First-principles data

GeTi₂O₆ (space group C2) / MS2 (remark: doubtful) / hole effective mass (harmonic mean over directions): 2.591 mₑ
ordered Cd₀.₅Hg₀.₅Se (space group R3m), -3% biaxial strain in the (0001) plane, other dimensions held / PET-OMAD-S (machine-learned potential) / energy relative to the unstrained structure: 19.58 meV/atom / mean in-plane stress (negative in compression): -3.913 GPa